Computed values

non-crystalline SiO2 with an areal fluorine density of 4.1 atoms nm⁻², reaction Mo(CO)6 → Mo(CO)5* + CO, at a gas pressure of 10 Pa, in a 1.45 nm² simulation cell | transition-state theory on rev-vdW-DF2//r2SCAN+rVV10 (remark: this method missed its lab check on sticking probabilities; one patch of a glass that a learned potential made; the saddle may be that of another motion; the slab has a lower form) | log10 of the net rate per site in s⁻¹, ignoring competing reactions (150 °C) -12.8 | log10 of the net rate per site in s⁻¹, ignoring competing reactions (250 °C) -10.1 | log10 of the net rate per site in s⁻¹, ignoring competing reactions (350 °C) -8.3 | log10 of the net rate per site in s⁻¹, ignoring competing reactions (450 °C) -7.0